Calculated properties

LC-ωPBE-D3(BJ)/SMD//B3LYP-D4 predicts that H<sub>3</sub>PO<sub>4</sub>-promoted Si–N hydrolysis of the silicon nitride model cluster Si(OH)<sub>3</sub>-NH<sub>2</sub> in water (plus 3 explicit H2O, etchant conc. 1 M, proceeding associatively) (remark: this method missed its lab check; the change with temperature is unreliable; ωB97M-V's Si-N barriers are far below those from measured etch rates) has a lg(k/s⁻¹) per bond from Eyring theory at 80 °C and c(etchant) = 1 mol/L of 5.0 and a lg(k/s⁻¹) per bond from Eyring theory at 160 °C and c(etchant) = 1 mol/L of 6.5.

PBE0-D3(BJ)/SMD//B3LYP-D4 predicts that acid hydrolysis of the Ge–O bond in the GeO<sub>2</sub> cluster model GeCl(OH)<sub>2</sub>-OGeH<sub>3</sub> by aqueous H<sub>3</sub>O⁺ (plus 3 explicit H2O, etchant conc. 1 M, proceeding associatively) (remark: this method missed its lab check; the change with temperature is unreliable) has a lg(k/s⁻¹) per bond from Eyring theory at 80 °C and c(etchant) = 1 mol/L of 3.5 and a lg(k/s⁻¹) per bond from Eyring theory at 160 °C and c(etchant) = 1 mol/L of 3.2.

ωB97M-V/C-PCM//B3LYP-D4 predicts that the reaction in which Cl<sub>2</sub> oxidizes the Si-Si bond of the silicon model cluster SiH(SiH<sub>3</sub>)<sub>2</sub>-SiH<sub>3</sub> in water (3 additional explicit water molecules, 1 M etchant, single-step oxidation) (remark: this method missed its lab check; the change with temperature is unreliable) has a lg(k/s⁻¹) per bond from Eyring theory at 80 °C and c(etchant) = 1 mol/L of -3.9.

ωB97M-V/C-PCM//B3LYP-D4 predicts that the aqueous cleavage of the Si-O bond of Si(OH)3-OSn(OH)3 (a cluster model of a silicate of Sn) by acid hydrolysis with H3O⁺ (3 further explicit waters, etchant at 1 mol/L, associative path) (remark: this method missed its lab check; the change with temperature is unreliable; the metal has fewer neighbors than in many solids, so may react far more easily than its film; the metal may hold too few waters; forms with a further bridge, which can be much lower, were left out) has a lg(k/s⁻¹) per bond from Eyring theory at 80 °C and c(etchant) = 1 mol/L of 2.1 and a lg(k/s⁻¹) per bond from Eyring theory at 160 °C and c(etchant) = 1 mol/L of 3.8.

ωB97M-V/C-PCM//B3LYP-D4 gives the aqueous-phase reaction of F⁻ with SiH(OH)<sub>2</sub>–OSiH<sub>3</sub> (HSQ cluster model) that breaks the Si–O bond (plus 3 explicit H2O, etchant conc. 1 M, proceeding associatively) (remark: this method missed its lab check; the change with temperature is unreliable) a lg(k/s⁻¹) per bond from Eyring theory at 80 °C and c(etchant) = 1 mol/L of 4.0.

LC-ωPBE-D3(BJ)/SMD//B3LYP-D4 gives the solution-phase oxidation by HO<sub>2</sub>⁻ of the Si–Si linkage in SiH(SiH<sub>3</sub>)(OH)–SiH<sub>3</sub> (a cluster mimicking silicon, with water as solvent) (with 3 extra water molecules treated explicitly, 1 mol L⁻¹ etchant, oxidation via a multistep mechanism) (remark: this method missed its lab check; the change with temperature is unreliable) a lg(k/s⁻¹) per bond from Eyring theory at 80 °C and c(etchant) = 1 mol/L of 5.0.

ωB97M-V/C-PCM//B3LYP-D4 predicts that the aqueous cleavage of the Hf-O bond of Hf(OH)3-OTi(OH)3 (a cluster model of doped or mixed HfO2) by HF2⁻ (explicit solvation by 3 further H2O, 1 mol dm⁻³ etchant, mechanism in which the metal first coordinates the new ligand) (remark: this method missed its lab check; the change with temperature is unreliable; another path, with a much lower barrier, may be taken instead; the metal has fewer neighbors than in many solids, so may react far more easily than its film; the metal may hold too few waters; ωB97M-V's barriers on metals are below measured ones; forms with a further bridge, which can be much lower, were left out) has a lg(k/s⁻¹) per bond from Eyring theory at 80 °C and c(etchant) = 1 mol/L of 0.5.

PBE0-D3(BJ)/SMD//B3LYP-D4 predicts that the aqueous cleavage of the Si-O bond of Si(OH)-O at a corner of the cage Si4O6, whose other corners bear H (a cluster model of SiO2) by acid hydrolysis with H3O⁺ (plus 3 explicit H2O, etchant conc. 1 M, proceeding associatively) (remark: this method missed its lab check; the change with temperature is unreliable; probably too high, as the hydronium must stay beside the bond) has a lg(k/s⁻¹) per bond from Eyring theory at 80 °C and c(etchant) = 1 mol/L of 1.1 and a lg(k/s⁻¹) per bond from Eyring theory at 160 °C and c(etchant) = 1 mol/L of 1.4.

ωB97M-V/C-PCM//B3LYP-D4 predicts that the aqueous oxidation of the Si-Sn bond of SiH2(OH)-SnH3 (a cluster model of SiGeSn) by peracetic acid (3 further explicit waters, etchant at 1 mol/L, multistep oxidation) (remark: this method missed its lab check; the change with temperature is unreliable) has a lg(k/s⁻¹) per bond from Eyring theory at 80 °C and c(etchant) = 1 mol/L of -1.4.

PBE0-D3(BJ)/SMD//B3LYP-D4 predicts that water-induced Ge–H bond rupture in Ge(SiH<sub>3</sub>)F<sub>2</sub>–H, a cluster model for SiGe, in aqueous solution (+3 explicit H2O, pure H2O, associative) (remark: this method missed its lab check; the change with temperature is unreliable; ωB97M-V's barriers for Ge and SiGe are far above those from measured etch rates) has a log10 of the pseudo-first-order Eyring rate constant per bond in s⁻¹ at 80 °C in pure water of -4.2 and a log10 of the pseudo-first-order Eyring rate constant per bond in s⁻¹ at 160 °C in pure water of -2.5.

LC-ωPBE-D3(BJ)/SMD//B3LYP-D4 predicts that the aqueous-phase attack of the HF<sub>2</sub>⁻ ion that cleaves the Si–N bond of Si(NHSiH<sub>3</sub>)(OH)<sub>2</sub>-NHSiH<sub>3</sub> (a cluster representing silicon nitride) (plus 3 explicit H2O, etchant conc. 1 M, proceeding associatively) (remark: this method missed its lab check; the change with temperature is unreliable; ωB97M-V's Si-N barriers are far below those from measured etch rates) has a lg(k/s⁻¹) per bond from Eyring theory at 80 °C and c(etchant) = 1 mol/L of 2.4.

PBE0-D3(BJ)/SMD//B3LYP-D4 gives the aqueous GaCl<sub>2</sub>(H<sub>2</sub>O)-AsH<sub>2</sub> + OH⁻ reaction (Ga–As cleavage, GaAs cluster model) (hydrolysis in 1 M etchant with 3 extra explicit solvent waters) (remark: this method missed its lab check; the change with temperature is unreliable; the metal has fewer neighbors than in many solids, so may react far more easily than its film; the metal may hold too few waters; ωB97M-V's barriers on metals are below measured ones) a lg(k/s⁻¹) per bond from Eyring theory at 80 °C and c(etchant) = 1 mol/L of -3.6.

DLPNO-CCSD(T)/CBS//B3LYP-D4 plus ωB97M-V/SMD solvation predicts that the aqueous cleavage of the Si-H bond of SiHF2-H by F⁻ (3 further explicit waters, etchant at 1 mol/L, associative path) (remark: this method missed its lab check; the change with temperature is unreliable) has a lg(k/s⁻¹) per bond from Eyring theory at 80 °C and c(etchant) = 1 mol/L of -3.4.

ωB97M-V/C-PCM//B3LYP-D4 predicts that the aqueous cleavage of the Ge-Ge bond of Ge(GeH3)F2-GeH3 (a cluster model of germanium) by water (3 further explicit waters, in pure water, direct path with no adduct) (remark: this method missed its lab check; the change with temperature is unreliable; ωB97M-V's barriers for Ge and SiGe are far above those from measured etch rates) has a log10 of the pseudo-first-order Eyring rate constant per bond in s⁻¹ at 80 °C in pure water of -11.0 and a log10 of the pseudo-first-order Eyring rate constant per bond in s⁻¹ at 160 °C in pure water of -8.2.

LC-ωPBE-D3(BJ)/SMD//B3LYP-D4 predicts that H<sub>3</sub>O⁺-mediated Si–C bond hydrolysis in Si(OH)<sub>2</sub>F–CH<sub>3</sub> (low-k SiCOH cluster model) in aqueous solution (plus 3 explicit H2O, etchant conc. 1 M, proceeding associatively) (remark: this method missed its lab check; the change with temperature is unreliable; probably too high, as the hydronium must stay beside the bond) has a lg(k/s⁻¹) per bond from Eyring theory at 80 °C and c(etchant) = 1 mol/L of -17.4 and a lg(k/s⁻¹) per bond from Eyring theory at 160 °C and c(etchant) = 1 mol/L of -13.7.

r2SCAN-D4/SMD//B3LYP-D4 predicts that Si-Si bond cleavage in Si(SiH<sub>3</sub>)<sub>2</sub>(OH)-SiH<sub>3</sub> (a cluster model of silicon) by HF in aqueous solution (plus 3 explicit H2O, etchant conc. 1 M, proceeding associatively) (remark: this method missed its lab check; the change with temperature is unreliable) has a lg(k/s⁻¹) per bond from Eyring theory at 80 °C and c(etchant) = 1 mol/L of -2.3.

LC-ωPBE-D3(BJ)/SMD//B3LYP-D4 predicts that B–O bond cleavage in the borosilicate glass cluster model [B(OH)<sub>3</sub>-OSiH<sub>3</sub>]⁻ by HF<sub>2</sub>⁻ in aqueous solution (reactants plus 3 explicit H2O, etchant conc. 1 M, dissociative mechanism) (remark: this method missed its lab check; the change with temperature is unreliable; continuum solvation is poor at so high a charge) has a lg(k/s⁻¹) per bond from Eyring theory at 80 °C and c(etchant) = 1 mol/L of 4.3.

LC-ωPBE-D3(BJ)/SMD//B3LYP-D4 gives the aqueous oxidation of the Si-Si bond of SiH3-SiH3 (a cluster model of silicon) by H2O2 with HCl (3 extra explicit H2O, preassociated etchant at 1 mol/L, concerted oxidation) (remark: this method missed its lab check; the change with temperature is unreliable) a log10 k (Eyring, per bond, k in s⁻¹, 80 °C, 1 M preassociated etchant) of -12.7.

ωB97M-V/C-PCM//B3LYP-D4 predicts that acid hydrolysis of the Ga–P bond in the GaP cluster model Ga(OH)<sub>2</sub>(H<sub>2</sub>O)-PH<sub>2</sub> by aqueous H<sub>3</sub>O⁺ (hydrolysis in 1 M etchant with 4 extra explicit solvent waters) (remark: this method missed its lab check; the change with temperature is unreliable; the metal has fewer neighbors than in many solids, so may react far more easily than its film; the metal may hold too few waters; ωB97M-V's barriers on metals are below measured ones) has a lg(k/s⁻¹) per bond from Eyring theory at 80 °C and c(etchant) = 1 mol/L of 2.8 and a lg(k/s⁻¹) per bond from Eyring theory at 160 °C and c(etchant) = 1 mol/L of 4.6.

r2SCAN-D4/SMD//B3LYP-D4 predicts that the aqueous cleavage of the Ge-O bond of Ge(OH)3-OGe(OH)3 (a cluster model of GeO2) by NH2OH (by its O) (3 further explicit waters, etchant at 1 mol/L, associative path) (remark: this method missed its lab check; the change with temperature is unreliable) has a lg(k/s⁻¹) per bond from Eyring theory at 80 °C and c(etchant) = 1 mol/L of 4.7.

PBE0-D3(BJ)/SMD//B3LYP-D4 gives Si-H scission by HF (aq., Si(GeH<sub>3</sub>)(SiH<sub>3</sub>)(OH)-H cluster for SiGe) (plus 3 explicit H2O, etchant conc. 1 M, proceeding associatively) (remark: this method missed its lab check; the change with temperature is unreliable) a lg(k/s⁻¹) per bond from Eyring theory at 80 °C and c(etchant) = 1 mol/L of 2.3.

ωB97M-V/C-PCM//B3LYP-D4 gives Si–C bond hydrolysis of the low-k SiCOH model cluster Si(OH)<sub>2</sub>F-CH<sub>3</sub> in liquid water (pure water, 3 explicit water molecules added, direct reaction, no adduct formed) (remark: this method missed its lab check; the change with temperature is unreliable) a log10 of the pseudo-first-order Eyring rate constant per bond in s⁻¹ at 80 °C in pure water of -16.9 and a log10 of the pseudo-first-order Eyring rate constant per bond in s⁻¹ at 160 °C in pure water of -13.1.

ωB97M-V/C-PCM//B3LYP-D4 gives the aqueous cleavage of the Sb-O bond of Sb(OH)2-OSb(OH)2 (a cluster model of the native oxide of a III-V compound of Sb) by H2O2 (keeping its O-O bond) (3 further explicit waters, etchant at 1 mol/L, associative path) (remark: this method missed its lab check; the change with temperature is unreliable) a lg(k/s⁻¹) per bond from Eyring theory at 80 °C and c(etchant) = 1 mol/L of 0.2.

r2SCAN-D4/SMD//B3LYP-D4 predicts that F⁻-mediated splitting of SiHF<sub>2</sub>-GeH<sub>3</sub> (SiGe model cluster) at its Si–Ge bond under aqueous conditions (plus 3 explicit H2O, etchant conc. 1 M, proceeding associatively) (remark: this method missed its lab check; the change with temperature is unreliable; ωB97M-V's barriers for Ge and SiGe are far above those from measured etch rates) has a lg(k/s⁻¹) per bond from Eyring theory at 80 °C and c(etchant) = 1 mol/L of 5.5.